Sr10O4(AsO3)3(AsO4) (P1, No. 1), (010) surface by DFT (r2SCAN) (remark: may be polar) → E_surf 0.8 J/m2
Rb3MnCr4Sb2O14 (P-1, No. 2) by DFT (r2SCAN) → heat of formation -2.1 eV atom⁻¹
CsBaSr2Mg7Al9N16 (P1, No. 1) by DFT (r2SCAN) → bulk elastic modulus 138 GPa
Ga15PbSnSb15 (Cm, No. 8) by HSEsol → net magnetization 0.0 Bohr magnetons per atom
(100) La3MgO surface (Pm-3m, No. 221) by DFT (r2SCAN) (remark: on the La2O side of (100), with the saddle 0.12 eV below the gas) → r2SCAN activation energy for H2 dissociation from the gas phase 0 eV
Th5N6H2 (R-3m) by DFT (r2SCAN) → bulk elastic modulus 137 GPa
Zn2InTaN4 (I-42m, No. 121) by r2SCAN+rVV10 → V/N 13 Å^3/atom
CaMgSe2 (P4/mmm, No. 123) by r2SCAN+rVV10 → net magnetization 0.0 Bohr magnetons per atom